HSE06 run on monoclinic hafnium dioxide (space group P2_1/c, monoclinic), Lu-F pair (LuHf–FO), charge -1, spin 1/2, on the O site with 3 Hf at a mean 2.08 Å, about C1 symmetry, nucleus: Lu with 6 O at 2.14 to 2.32 Å and 1 F at 2.23 Å, part of the defect, 4.22 Å from the atom with the most spin (remark: the isotropic part lacks core polarization) finished: isotropic ¹⁷⁵Lu hyperfine coupling a = -0.20 MHz, axial ¹⁷⁵Lu hyperfine coupling b (A∥ = a + 2b) = 0.14 MHz